Calculated properties

reaction MoO2(acac)2* → MoO2(CH3C(O)CC(CH3)O)(acac)* + H* on Mo(110) precovered with 9.1 NH per nm², 1.75 nm² cell, acac: acetylacetonate by harmonic transition-state theory on RPBE//rev-vdW-DF2 (remark: the layer has a lower arrangement that the search missed; the layer rearranges into a higher form than its reference, and a lower one may exist; any barrier to entering the layer is left out; may be too fast, as any rise to the separated fragments isn't counted) => log10 of the reaction probability per collision from the gas (300 °C, if the layer doesn't block it) -9.9
gaseous Cr(C2Me2)(CO)4⁻, doublet, anion of: (2-butyne)tetracarbonylchromium by ωB97X-D3(BJ) => shortest Cr-C distance (center to ligand) 1.857 Å, longest Cr-C distance (center to ligand) 2.024 Å, smallest C-Cr-C angle 85 degrees, largest C-Cr-C angle 157 degrees, smallest C-Cr-C2Me2 angle 101 degrees, largest C-Cr-C2Me2 angle 118 degrees
PbZrO3 [Pbam], Nb on Pb's site, on the 4h site with 8 O neighbours at a mean 2.73 Å, with the pure elements as reservoirs by HSE06 hybrid DFT (remark: a hybrid suits this metal reservoir poorly; not checked against measurements) => formation energy with Fermi level in mid gap -2.66 eV, most stable charge with Fermi level in mid gap 3 e, formation energy with Fermi level at valence band top (charge +3) -8.55 eV, formation energy with Fermi level at valence band top (charge +2) -5.88 eV, formation energy with Fermi level at valence band top (charge +1) -3.10 eV
single interstitial Zn atom in a-La2Si2O7, mean over cells' lowest sites by r2SCAN meta-GGA (remark: not checked against measurements; a learned potential made the glass) => transition level above valence band (+2/0) 3.56 eV
amorphous AlOF, ligand transfer F* + Zn(CH3)2 → CH3* + ZnF(CH3), which hands CH3 to a top Al atom (originally bonded to 4 F and 2 O), 1.39 nm² cell by r2SCAN+rVV10 (remark: one site of one small amorphous model; the starting site has a lower form) => length of the new C-Al bond in the product 1.93 Å
O-site-doped InGaZnO4 (R3m, Br/(Br + O) = 1.56 at.%, N_Br = 7.7×10²⁰ cm⁻³), crystal with Ga and Zn in separate layers, periodic array of neutral dopants, site beside 1 Ga and 3 Zn, at the undoped r2SCAN lattice, no spin-orbit coupling by r2SCAN meta-GGA (remark: not checked against measurements) => Fermi level above the conduction band edge (undoped host with as many electrons in jellium) 1.003 eV
amorphous Si2N2O with 1.7 NH2, 3.4 OH and 3.4 NH per nm², etch step (*N)(*O)2SiF + HF(g) → (*N)(*O)SiF2 + *OH (HF breaking the Si-O back bond), at the Si that starts bonded to F at 1.59, O at 1.62, O at 1.62 and N at 1.70 Å, whose 1.62 Å bond breaks, 1.18 nm² cell by rev-vdW-DF2//r2SCAN+rVV10 (remark: r2SCAN+rVV10 missed its lab check on barriers; a higher saddle may lie on the way; its edge-sharing tetrahedra may be unusually reactive; one patch of a glass that a learned potential made; one site of one small amorphous model; the surface is metastable, as it has a lower form) => activation barrier (from the adsorbed state) 1.09 eV, transition-state energy (relative to the separated reactants) 0.31 eV, reverse barrier 0.64 eV
underdense amorphous InGaZnO4 of density 5.24 g/cm³, O atom (bonded to 1 In, 1 Ga and 1 Zn; 2.77 Å from the defect) at an O vacancy (charge +2; the missing O was bonded to 1 In and 2 Ga; nearest metals Ga at 2.0 Å, In at 2.6 Å, Zn at 2.8 Å, Ga at 2.8 Å and Ga at 3.2 Å) by LAK on r2SCAN geometries (remark: such values missed their lab check; a learned potential made the glass; includes a lasting rearrangement of the glass) => quadrupole coupling C_Q of ¹⁷O 4.80 MHz
Mg/W co-doped rocksalt GaN with 12.5% Mg and 4.17% W on the cation sites, stress-free, one quasi-random Ga40Mg6W2N48 cell by r2SCAN+rVV10 => effective coordination number of Ga 5.8, mean bond length of Ga 2.104 Å, effective coordination number of Mg 5.9, mean bond length of Mg 2.181 Å, effective coordination number of W 5.2, mean bond length of W 1.994 Å
AlN, Mo_Al, net spin 1 μB at charge +2 and 2 μB at charge +1 by HISS (remark: such values missed their lab check) => relaxation energy (charge +2, from the geometry of charge +1) 0.85 eV, Huang Rhys factor (charge +2, from the geometry of charge +1) 11, effective phonon energy (charge +2, along the +2/+1 configuration coordinate) 67 meV, relaxation energy (charge +1, from the geometry of charge +2) 0.86 eV, Huang Rhys factor (charge +1, from the geometry of charge +2) 12, effective phonon energy (charge +1, along the +2/+1 configuration coordinate) 64 meV
yttrium aluminum garnet (Y3Al5O12), Er_Al, on the 16a site with 6 O neighbours at a mean 1.92 Å by DD-RSH-CAM (remark: this charge state isn't settled) => distance from the Er atom to its nearest neighbour, O (charge +2) 2.07 Å, displacement of the Er atom from the lattice site (charge +2) 0.35 Å, distance from the Er atom to its nearest neighbour, O (charge +1) 2.17 Å, displacement of the Er atom from the lattice site (charge +1) 0.06 Å, distance from the Er atom to its nearest neighbour, O (charge 0) 2.19 Å, displacement of the Er atom from the lattice site (charge 0) 0.00 Å
amorphous mixed oxide of indium, gallium and zinc in the atomic proportions 1:2:1, O atom (bonded to 2 In and 1 Ga; 2.62 Å from the defect) at an O vacancy with one H 3.9 Å away (charge -1; as H on metal; the missing O was bonded to 1 In, 2 Ga and 1 Zn; the metals nearest to the vacant site are Ga at 1.8 Å, In at 2.0 Å, In at 2.2 Å, Zn at 2.5 Å and In at 3.2 Å) by r2SCAN meta-GGA (remark: not checked against measurements; a learned potential made the glass; the structure isn't a minimum in HSE06; metals trap two of the electrons, and in HSE06 such forms are almost never as stable as charge +1; without the cell's charged background, about 0.2 eV higher per unit of positive charge; with the core hole its sign may differ) => initial-state O 1s binding-energy shift (relative to its element's mean in the defect-free film) -0.54 eV, initial-state O 1s binding-energy shift (relative to the same atom without the defect) -0.21 eV
InAlP2 [P-4m2], interstitial Si by DD-RSH-CAM (remark: a lower state may be missing; this method missed its lab check) => transition level above valence band (+2/0) 1.28 eV, transition level below conduction band (+2/0) 1.09 eV
GeSi<sub>3</sub> [P-4m2, tetragonal], Ge-site Ce, atomically ordered alloy by HSE06 hybrid DFT => distance from the Ce atom to its nearest neighbour, Si (charge +1) 2.74 Å, displacement of the Ce atom from the lattice site (charge +1) 1.01 Å, distance from the Ce atom to its nearest neighbour, Si (charge 0) 2.78 Å, displacement of the Ce atom from the lattice site (charge 0) 1.03 Å, distance from the Ce atom to its nearest neighbour, Si (charge -1) 2.80 Å, displacement of the Ce atom from the lattice site (charge -1) 1.02 Å
reconstructed C54 TiSi2(001) slab with 23.0 F per nm² adsorbed, 1.57 nm² cell by r2SCAN+rVV10 (remark: a rebuilt layer, which a real surface needn't reach; r2SCAN+rVV10's magnetism here may be an artefact) => mean Bader charge before the modification (surface Ti bonded to 3 F of the added atoms) 1.24 e, mean Bader charge after the modification (surface Ti bonded to 3 F of the added atoms) 1.49 e, mean length of the intact back bonds to Si, Ti before the modification (surface Ti bonded to 3 F of the added atoms) 2.623 Å, mean length of the intact back bonds to Si, Ti after the modification (surface Ti bonded to 3 F of the added atoms) 2.610 Å
bare TiN(100), surface Ti atom (bonded to 5 N, and to N of the adsorbate; level with the adsorbate-free surface's top heavy atom; one of 3 alike) beside the adsorbed product of the step ZrCp(NMe2)3 → Zr(C5H5)(NMe2)2* + NMe2*, coverage 0.86 per nm² by r2SCAN+rVV10 (remark: the program warned about the relaxation's electronic state; the product may have lower forms) => shortest bond length Ti-N 2.09 Å, longest bond length Ti-N 2.16 Å, bond length Ti-N (to the adsorbate) 2.27 Å
reaction Cu(dmap)* → Cu* + dmap* on Al/Cu-terminated θ-CuAl2(101), dmap: 1-dimethylamino-2-propoxide by harmonic transition-state theory on rev-vdW-DF2 (remark: this method missed its lab check on barriers) => log10 of the forward rate constant in s⁻¹ (200 °C) 8.9, log10 of the forward rate constant in s⁻¹ (300 °C) 9.5, log10 of the forward rate constant in s⁻¹ (400 °C) 10.0, log10 of the backward rate constant in s⁻¹ (300 °C, per site at unit coverages) 8.1
a-Mo72Si18O10, melt-quenched, atoms at rest by PBEsol + Kubo-Greenwood (remark: the same calculation in r2SCAN missed its lab check on glasses; a learned potential made the glass) => residual resistivity 147 μΩ cm
gas-phase oxidative addition Ir(EtCp)(CO) + NH3 → IrH(EtCp)(NH2)(CO) by ωB97X-D3(BJ) => Hirshfeld charge on the Ir in the product 0.17 e
hydroxylated monoclinic HfO2(-111), with 2.3 terminal OH and 2.3 bridging OH per nm², band of the bend of OH bonded to two Hf (the highest in wavenumber of 7 such; one mode per cell) at the reacting site before the step O-H* + O-Hf(OH)3* → (O)2Hf(OH)2* + H2O (earlier: HfCl4 binds at O-H and loses Cl as HCl, then H2O replaces the grafted group's Cl with OH, releasing HCl (three times)), 1.3 nm² cell by DFT (PBEsol) (remark: not checked against measurements) => infrared intensity (per cell, field normal to the surface) 0.3 km/mol
GaSb, vanadium substituting for gallium by r2SCAN+rVV10 with HSE06 band edges (remark: an unsure finite-size correction; spin-orbit coupling matters here, and is left out; less sure for a partly filled d or f shell; a charge may not be stable; this method missed its lab check) => transition level above valence band (0/-1) 0.78 eV, transition level below conduction band (0/-1) 0.10 eV
polar o-ZrO2 co-doped with cation-site La (3.12%) and anion-site H (1.56%), stress-free, one quasi-random Zr31LaO63H cell by HSE06 hybrid DFT (remark: not checked against measurements) => calculated band gap (counting any defect levels) 5.48 eV
near-interfacial O_i defect in an a-Al2O3/a-SiO2 stack, 0.1 Å into the amorphous SiO2 from interface 2, bonded to 1 Al + 1 O at charge +1, bonded to 3 Al at charge -2 by TASK (remark: one site in one model; not converged with the cell's size; the same calculation in HSE06 missed its lab check) => transition level above valence band of amorphous Al2O3 (+1/0) 0.85 eV
C vacancy (V_C) near the SiO2/4H-SiC(1-100) interface, 3.7 Å into the 4H-SiC from interface 1, at a site bonded to 4 Si by r2SCAN meta-GGA (remark: one site in one model; the same calculation in HSE06 missed its lab check) => transition level above valence band of 4H-SiC (+2/+1) 0.89 eV, transition level above valence band of 4H-SiC (+1/0) 1.31 eV, transition level above valence band of 4H-SiC (0/-1) 2.26 eV, transition level above valence band of 4H-SiC (-1/-2) 2.44 eV
clean (111) facet of bixbyite-structured In2O3, C atom (bonded to 3 H and Si; C-Si 1.88 Å) of intact adsorbed SiMe2(NMe2)2, coverage 0.56 per nm² by HSE06 ΔSCF on r2SCAN+rVV10 geometries (remark: its lab check passed, but had no case like this) => core-level C 1s binding energy (from the vacuum level of the adsorbate-free surface, calibrated to one measured line) 290.20 eV
a-Nb2O5, reaction Nb-O + H2 → Nb-H + H-O of one molecule with one Nb-O bond, at one 1.88 Å bond picked for a low transition state and for a low product, with the attacked Nb bonded to 5 O, and the leaving O to 2 Nb at an angle of 99° to the bond by rev-vdW-DF2 on r2SCAN+rVV10 geometries (remark: the same calculation in r2SCAN+rVV10 missed its lab check on reaction energies; a learned potential made the glass; other bonds change too; the search is unsure in glasses with a metal; reducing the cations instead may be far more favourable; the attacked bond doesn't fully break) => reaction energy (from the free gas and the empty glass, negative if favourable) -0.24 eV
HfS2 [P-3m1], 1T polytype, in shear on (0001) along [1-100], other stresses relaxed by rev-vdW-DF2 (remark: not checked against measurements; the indices depend on the axes' setting, which may be turned 180° about c from the usual one) => engineering shear strain at the peak stress 8.8 %
amorphous As2Se3, reaction As-As + HCl → As-Cl + H-As of one molecule with one As-As bond, at one 2.48 Å bond picked as typical, with the attacked As bonded to 2 Se and 1 As, and the leaving As to 2 Se and 1 As at angles of 97° and 102° to the bond by transition-state theory on r2SCAN+rVV10 (remark: not checked against measurements; a learned potential made the glass; the attacked bond doesn't fully break; no tunnelling or back reaction) => log10 of the prefactor in s⁻¹ (including the zero-point term, 900 °C) 13.6
a shorted capacitor of polar (Pca21) Hf0.5Zr0.5O2 (111) between Ir(111) electrodes, 6 cation planes thick, ordered alloy, fcc Ir strained to fit the film, abrupt single-domain model, polarization counted from cubic fluorite, with 1/2 N added for each outermost cation at its top interface, polarized toward the top interface by RPBE on r2SCAN+rVV10 geometries (remark: not checked against measurements) => out-of-plane electric field in the film (negative if it opposes the polarization) 0.9 MV/cm
GaN, Pt_Ga, charge -1, spin 1, about C3v symmetry, nucleus: Ga with 4 N at 1.90 to 1.96 Å, 3.03 Å from the atom with the most spin, mean of 3 alike by HSE06 hybrid DFT => quadrupole coupling eQVzz/h of ⁶⁹Ga -12.2 MHz, field-gradient asymmetry η 0.29, net spin on the atom (in its Voronoi cell) 0.008 electrons, net s spin on the atom (in its PAW sphere) 0.002 electrons, net p spin on the atom (in its PAW sphere) 0.004 electrons, net d spin on the atom (in its PAW sphere) 0.002 electrons
Ge, Zn_i, at the measured lattice, charge +1, spin 1/2, about Td symmetry, nucleus: Ge with 4 Ge at 2.44 to 2.45 Å, 8.5 Å from the atom with the most spin, mean of 12 alike by HSE06 hybrid DFT (remark: probably depends on the cell's size; the isotropic part lacks core polarization) => isotropic ⁷³Ge hyperfine coupling a -1.73 MHz, axial ⁷³Ge hyperfine coupling b (A∥ = a + 2b) -0.09 MHz
a-Ir35Ti65, melt-quenched, atoms at rest by PBEsol + Kubo-Greenwood (remark: the same calculation in r2SCAN missed its lab check on glasses; a learned potential made the glass) => residual resistivity 162 μΩ cm